Simulation summary

zinc blende Al0.67Sc0.33N with La on 12.5% of the cation sites, stress-free, one quasi-random Al26Sc16La6N48 cell by LDA (remark: not checked against measurements) => ΔE vs. wurtzite (B4) 120.4 meV per formula unit